Simulation summary

We ran r2SCAN + spin-orbit coupling on electrons in BaYAuSe3 in Cmcm and found that its Seebeck coefficient at 300 K (doping 1e+18 per cm³) is -512 μV/K, its Seebeck coefficient at 300 K (doping 1e+19 per cm³) is -316 μV/K, its Seebeck coefficient at 300 K (doping 1e+20 per cm³) is -140 μV/K and its Seebeck coefficient at 300 K (doping 1e+21 per cm³) is -37 μV/K.
We ran r2SCAN + spin-orbit coupling on holes in CuP10 in P-1 (remark: The undoped crystal's own electrons and holes change the coefficient by 10 μV/K or more up to 10¹⁸ per cm³ at 900 K, and the second set's often at heavier doping and lower temperature too. Those values hang on the gap, and on giving electrons and holes the same relaxation time. r2SCAN usually makes a gap too narrow. HSE06 gives these bands a gap of 1.67 eV) and found that its Seebeck coefficient at 300 K (doping 1e+18 per cm³) is 622 μV/K, its Seebeck coefficient at 300 K (doping 1e+19 per cm³) is 423 μV/K, its Seebeck coefficient at 300 K (doping 1e+20 per cm³) is 225 μV/K and its Seebeck coefficient at 300 K (doping 1e+21 per cm³) is 31 μV/K.
We ran r2SCAN + spin-orbit coupling on hole transport in hexagonal GST124 (remark: The undoped crystal's own electrons and holes change the coefficient by 10 μV/K or more up to 10¹⁸ per cm³ at 300 K, up to 10¹⁹ at 600 K and up to 10²⁰ at 900 K, and the second set's often at heavier doping and lower temperature too. Those values hang on the gap, and on giving electrons and holes the same relaxation time. r2SCAN usually makes a gap too narrow. HSE06 gives these bands a gap of 0.21 eV) and found that its Seebeck coefficient at 300 K (doping 1e+18 per cm³) is 167 μV/K, its Seebeck coefficient at 300 K (doping 1e+19 per cm³) is 145 μV/K, its Seebeck coefficient at 300 K (doping 1e+20 per cm³) is 113 μV/K and its Seebeck coefficient at 300 K (doping 1e+21 per cm³) is 33 μV/K.
When electrons in LiBiF4 in I41/a is calculated with r2SCAN + spin-orbit coupling (remark: The electrons are so heavy that they may hop rather than move in bands, which the calculation assumes), the Seebeck coefficient at 300 K (doping 1e+18 per cm³) is -767 μV/K, the Seebeck coefficient at 300 K (doping 1e+19 per cm³) is -568 μV/K, the Seebeck coefficient at 300 K (doping 1e+20 per cm³) is -370 μV/K and the Seebeck coefficient at 300 K (doping 1e+21 per cm³) is -174 μV/K.
When n-type conduction in InAl3Sb4 in P-43m, cubic is calculated with HSE06 + spin-orbit coupling, the Seebeck coefficient at 300 K (doping 1e+18 per cm³) is -364 μV/K, the Seebeck coefficient at 300 K (doping 1e+19 per cm³) is -182 μV/K, the Seebeck coefficient at 300 K (doping 1e+20 per cm³) is -73 μV/K and the Seebeck coefficient at 300 K (doping 1e+21 per cm³) is -54 μV/K.
When n-type conduction in cubic PTO in Pm-3m, cubic is calculated with HSE06 + spin-orbit coupling, the Seebeck coefficient at 300 K (doping 1e+18 per cm³) is -678 μV/K, the Seebeck coefficient at 300 K (doping 1e+19 per cm³) is -480 μV/K, the Seebeck coefficient at 300 K (doping 1e+20 per cm³) is -282 μV/K and the Seebeck coefficient at 300 K (doping 1e+21 per cm³) is -95 μV/K.
We ran r2SCAN + spin-orbit coupling on n-type conduction in AgCuIn2Te4 in I-4, tetragonal (remark: The undoped crystal's own electrons and holes change the coefficient by 10 μV/K or more up to 10¹⁸ per cm³ at 600 K and up to 10¹⁸ at 900 K, and the second set's often at heavier doping and lower temperature too. Those values hang on the gap, and on giving electrons and holes the same relaxation time. r2SCAN usually makes a gap too narrow. HSE06 gives these bands a gap of 0.75 eV) and found that its Seebeck coefficient at 300 K (doping 1e+18 per cm³) is -136 μV/K, its Seebeck coefficient at 300 K (doping 1e+19 per cm³) is -48 μV/K and its Seebeck coefficient at 300 K (doping 1e+20 per cm³) is -48 μV/K.
When n-type conduction in lanthanum oxytelluride in I4/mmm, tetragonal is calculated with r2SCAN + spin-orbit coupling, the Seebeck coefficient at 300 K (doping 1e+18 per cm³) is -710 μV/K, the Seebeck coefficient at 300 K (doping 1e+19 per cm³) is -512 μV/K, the Seebeck coefficient at 300 K (doping 1e+20 per cm³) is -318 μV/K and the Seebeck coefficient at 300 K (doping 1e+21 per cm³) is -142 μV/K.
We ran HSE06 + spin-orbit coupling on hole transport in Sr2CaMoO6 in Fm-3m, cubic and found that its Seebeck coefficient at 300 K (doping 1e+18 per cm³) is 738 μV/K, its Seebeck coefficient at 300 K (doping 1e+19 per cm³) is 540 μV/K, its Seebeck coefficient at 300 K (doping 1e+20 per cm³) is 344 μV/K and its Seebeck coefficient at 300 K (doping 1e+21 per cm³) is 162 μV/K.
When electrons in Y2VO4(AsO4) in I-4m2 is calculated with HSE06 + spin-orbit coupling, the Seebeck coefficient at 300 K (doping 1e+18 per cm³) is -584 μV/K, the Seebeck coefficient at 300 K (doping 1e+19 per cm³) is -386 μV/K, the Seebeck coefficient at 300 K (doping 1e+20 per cm³) is -198 μV/K and the Seebeck coefficient at 300 K (doping 1e+21 per cm³) is -58 μV/K.
We ran r2SCAN + spin-orbit coupling on holes in Tm2NiAs2 in P63/mmc (remark: The undoped crystal's own electrons and holes change the coefficient by 10 μV/K or more up to 10²¹ per cm³ at 300 K, up to 10²¹ at 600 K and up to 10²¹ at 900 K, and the second set's often at heavier doping and lower temperature too. Those values, of which some even have their sign reversed, hang on the overlap, and on giving electrons and holes the same relaxation time. r2SCAN can close a real gap. In the DFT code and without spin-orbit coupling, HSE06 gives these bands no gap) and found that its Seebeck coefficient at 300 K (doping 1e+18 per cm³) is -10 μV/K, its Seebeck coefficient at 300 K (doping 1e+19 per cm³) is -10 μV/K, its Seebeck coefficient at 300 K (doping 1e+20 per cm³) is -9 μV/K and its Seebeck coefficient at 300 K (doping 1e+21 per cm³) is 1 μV/K.
We ran r2SCAN + spin-orbit coupling on n-type conduction in HfTi3O8 in P-1, triclinic (remark: The electrons are so heavy that they may hop rather than move in bands, which the calculation assumes) and found that its Seebeck coefficient at 300 K (doping 1e+18 per cm³) is -763 μV/K, its Seebeck coefficient at 300 K (doping 1e+19 per cm³) is -564 μV/K, its Seebeck coefficient at 300 K (doping 1e+20 per cm³) is -367 μV/K and its Seebeck coefficient at 300 K (doping 1e+21 per cm³) is -180 μV/K.
We ran hybrid DFT (HSE06) on hole transport in double perovskite Cs2NaTbCl6 and found that its Seebeck coefficient at 300 K (doping 1e+18 per cm³) is 746 μV/K, its Seebeck coefficient at 300 K (doping 1e+19 per cm³) is 548 μV/K, its Seebeck coefficient at 300 K (doping 1e+20 per cm³) is 350 μV/K and its Seebeck coefficient at 300 K (doping 1e+21 per cm³) is 153 μV/K.
When hole transport in cubic double perovskite strontium aluminum tantalate is calculated with r2SCAN + spin-orbit coupling, the Seebeck coefficient at 300 K (doping 1e+18 per cm³) is 712 μV/K, the Seebeck coefficient at 300 K (doping 1e+19 per cm³) is 514 μV/K, the Seebeck coefficient at 300 K (doping 1e+20 per cm³) is 319 μV/K and the Seebeck coefficient at 300 K (doping 1e+21 per cm³) is 145 μV/K.
When electrons in SrAl2O4 in C2 is calculated with HSE06 + spin-orbit coupling, the Seebeck coefficient at 300 K (doping 1e+18 per cm³) is -385 μV/K, the Seebeck coefficient at 300 K (doping 1e+19 per cm³) is -196 μV/K and the Seebeck coefficient at 300 K (doping 1e+20 per cm³) is -60 μV/K.
When holes in BaB2O4 in R3c is calculated with r2SCAN + spin-orbit coupling (remark: The holes are so heavy that they may hop rather than move in bands, which the calculation assumes), the Seebeck coefficient at 300 K (doping 1e+18 per cm³) is 726 μV/K, the Seebeck coefficient at 300 K (doping 1e+19 per cm³) is 527 μV/K, the Seebeck coefficient at 300 K (doping 1e+20 per cm³) is 329 μV/K and the Seebeck coefficient at 300 K (doping 1e+21 per cm³) is 131 μV/K.
We ran r2SCAN + spin-orbit coupling on hole transport in Ba3In2O5Te in P4/mmm, tetragonal (remark: The undoped crystal's own electrons and holes change the coefficient by 10 μV/K or more up to 10¹⁹ per cm³ at 300 K, up to 10²⁰ at 600 K and up to 10²⁰ at 900 K, and the second set's often at heavier doping and lower temperature too. Those values, of which some even have their sign reversed, hang on the gap, and on giving electrons and holes the same relaxation time. r2SCAN usually makes a gap too narrow. HSE06 gives these bands a gap of 0.42 eV) and found that its Seebeck coefficient at 300 K (doping 1e+18 per cm³) is -42 μV/K, its Seebeck coefficient at 300 K (doping 1e+19 per cm³) is 99 μV/K, its Seebeck coefficient at 300 K (doping 1e+20 per cm³) is 105 μV/K and its Seebeck coefficient at 300 K (doping 1e+21 per cm³) is 69 μV/K.
When holes in BaSr(O2)2 in C2/m is calculated with HSE06 + spin-orbit coupling, the Seebeck coefficient at 300 K (doping 1e+18 per cm³) is 711 μV/K, the Seebeck coefficient at 300 K (doping 1e+19 per cm³) is 512 μV/K, the Seebeck coefficient at 300 K (doping 1e+20 per cm³) is 314 μV/K and the Seebeck coefficient at 300 K (doping 1e+21 per cm³) is 124 μV/K.
When holes in RhNb3(PO4)6 in R3 is calculated with r2SCAN + spin-orbit coupling (remark: The undoped crystal's own electrons and holes change the coefficient by 10 μV/K or more up to 10¹⁸ per cm³ at 900 K, and the second set's often at heavier doping and lower temperature too. Those values hang on the gap, and on giving electrons and holes the same relaxation time. r2SCAN usually makes a gap too narrow. HSE06 gives these bands a gap of 3.23 eV; The holes are so heavy that they may hop rather than move in bands, which the calculation assumes), the Seebeck coefficient at 300 K (doping 1e+18 per cm³) is 722 μV/K, the Seebeck coefficient at 300 K (doping 1e+19 per cm³) is 524 μV/K, the Seebeck coefficient at 300 K (doping 1e+20 per cm³) is 324 μV/K and the Seebeck coefficient at 300 K (doping 1e+21 per cm³) is 105 μV/K.
When hole transport in ZrAl8C7 in R-3m, rhombohedral is calculated with r2SCAN + spin-orbit coupling (remark: The undoped crystal's own electrons and holes change the coefficient by 10 μV/K or more up to 10²⁰ per cm³ at 300 K, up to 10²¹ at 600 K and up to 10²¹ at 900 K, and the second set's often at heavier doping and lower temperature too. Those values, of which some even have their sign reversed, hang on the overlap, and on giving electrons and holes the same relaxation time. r2SCAN can close a real gap. HSE06 gives these bands a gap of 0.30 eV), the Seebeck coefficient at 300 K (doping 1e+18 per cm³) is -71 μV/K, the Seebeck coefficient at 300 K (doping 1e+19 per cm³) is -69 μV/K, the Seebeck coefficient at 300 K (doping 1e+20 per cm³) is -30 μV/K and the Seebeck coefficient at 300 K (doping 1e+21 per cm³) is 75 μV/K.
When electrons in cubic CsCdCl3 in Pm-3m is calculated with HSE06 + spin-orbit coupling, the Seebeck coefficient at 300 K (doping 1e+18 per cm³) is -326 μV/K, the Seebeck coefficient at 300 K (doping 1e+19 per cm³) is -145 μV/K and the Seebeck coefficient at 300 K (doping 1e+20 per cm³) is -39 μV/K.
When electrons in GaAl3O6 in R-3 is calculated with r2SCAN + spin-orbit coupling, the Seebeck coefficient at 300 K (doping 1e+18 per cm³) is -373 μV/K, the Seebeck coefficient at 300 K (doping 1e+19 per cm³) is -185 μV/K and the Seebeck coefficient at 300 K (doping 1e+20 per cm³) is -55 μV/K.
We ran HSE06 + spin-orbit coupling on electrons in Na2S2O8 in P-1 (remark: The electrons are so heavy that they may hop rather than move in bands, which the calculation assumes) and found that its Seebeck coefficient at 300 K (doping 1e+18 per cm³) is -751 μV/K, its Seebeck coefficient at 300 K (doping 1e+19 per cm³) is -553 μV/K, its Seebeck coefficient at 300 K (doping 1e+20 per cm³) is -355 μV/K and its Seebeck coefficient at 300 K (doping 1e+21 per cm³) is -160 μV/K.
When n-type conduction in SiP2Se6 in R3, rhombohedral is calculated with HSE06 + spin-orbit coupling, the Seebeck coefficient at 300 K (doping 1e+18 per cm³) is -320 μV/K, the Seebeck coefficient at 300 K (doping 1e+19 per cm³) is -142 μV/K, the Seebeck coefficient at 300 K (doping 1e+20 per cm³) is -40 μV/K and the Seebeck coefficient at 300 K (doping 1e+21 per cm³) is -68 μV/K.
When electrons in RbScS2 in R-3m is calculated with HSE06 + spin-orbit coupling, the Seebeck coefficient at 300 K (doping 1e+18 per cm³) is -554 μV/K, the Seebeck coefficient at 300 K (doping 1e+19 per cm³) is -357 μV/K, the Seebeck coefficient at 300 K (doping 1e+20 per cm³) is -172 μV/K and the Seebeck coefficient at 300 K (doping 1e+21 per cm³) is -50 μV/K.
We ran HSE06 + spin-orbit coupling on hole transport in BiGeF7 in P21, monoclinic and found that its Seebeck coefficient at 300 K (doping 1e+18 per cm³) is 531 μV/K, its Seebeck coefficient at 300 K (doping 1e+19 per cm³) is 335 μV/K, its Seebeck coefficient at 300 K (doping 1e+20 per cm³) is 153 μV/K and its Seebeck coefficient at 300 K (doping 1e+21 per cm³) is 46 μV/K.
We ran HSE06 + spin-orbit coupling on holes in MgGa2GeN4 in I-42m and found that its Seebeck coefficient at 300 K (doping 1e+18 per cm³) is 620 μV/K, its Seebeck coefficient at 300 K (doping 1e+19 per cm³) is 424 μV/K, its Seebeck coefficient at 300 K (doping 1e+20 per cm³) is 244 μV/K and its Seebeck coefficient at 300 K (doping 1e+21 per cm³) is 100 μV/K.
When hole transport in TlDyTe2 in R-3m, rhombohedral is calculated with hybrid DFT (HSE06), the Seebeck coefficient at 300 K (doping 1e+18 per cm³) is 289 μV/K, the Seebeck coefficient at 300 K (doping 1e+19 per cm³) is 118 μV/K and the Seebeck coefficient at 300 K (doping 1e+20 per cm³) is 33 μV/K.
When electrons in Rb2PtC2 in P-3m1 is calculated with r2SCAN + spin-orbit coupling (remark: The undoped crystal's own electrons and holes change the coefficient by 10 μV/K or more up to 10¹⁹ per cm³ at 900 K, and the second set's often at heavier doping and lower temperature too. Those values hang on the gap, and on giving electrons and holes the same relaxation time. r2SCAN usually makes a gap too narrow. HSE06 gives these bands a gap of 1.49 eV), the Seebeck coefficient at 300 K (doping 1e+18 per cm³) is -494 μV/K, the Seebeck coefficient at 300 K (doping 1e+19 per cm³) is -298 μV/K, the Seebeck coefficient at 300 K (doping 1e+20 per cm³) is -126 μV/K and the Seebeck coefficient at 300 K (doping 1e+21 per cm³) is -36 μV/K.
When hole transport in YBi2InO6 in P21/c, monoclinic is calculated with r2SCAN + spin-orbit coupling, the Seebeck coefficient at 300 K (doping 1e+18 per cm³) is 734 μV/K, the Seebeck coefficient at 300 K (doping 1e+19 per cm³) is 536 μV/K, the Seebeck coefficient at 300 K (doping 1e+20 per cm³) is 340 μV/K and the Seebeck coefficient at 300 K (doping 1e+21 per cm³) is 157 μV/K.
We ran hybrid DFT (HSE06) on hole transport in Rb2LiDyBr6 in Fm-3m, cubic and found that its Seebeck coefficient at 300 K (doping 1e+18 per cm³) is 702 μV/K, its Seebeck coefficient at 300 K (doping 1e+19 per cm³) is 504 μV/K, its Seebeck coefficient at 300 K (doping 1e+20 per cm³) is 306 μV/K and its Seebeck coefficient at 300 K (doping 1e+21 per cm³) is 115 μV/K.
We ran r2SCAN + spin-orbit coupling on hole transport in Cu2MgSiSe4 in I-42m, tetragonal and found that its Seebeck coefficient at 300 K (doping 1e+18 per cm³) is 547 μV/K, its Seebeck coefficient at 300 K (doping 1e+19 per cm³) is 353 μV/K, its Seebeck coefficient at 300 K (doping 1e+20 per cm³) is 183 μV/K and its Seebeck coefficient at 300 K (doping 1e+21 per cm³) is 79 μV/K.